MnTiSb$_{2}$ [P$\bar{3}$m1], at the lattice parameters of MnHfSb$_{2}$ / SCAN / DOS near E$_{F}$ (about ±0.2 eV) 0.377 states/eV per atom / Fermi velocity averaged over the Fermi surface 3.825 10⁵ m/s / spin polarisation in the vicinity of the Fermi level 7.88 % / largest single-site spin moment (m$_{max}$) 4.049 μ_B
NbRu$_{2}$CoAl$_{2}$ [Pmma] / AM05 / V/N 14 Å³/atom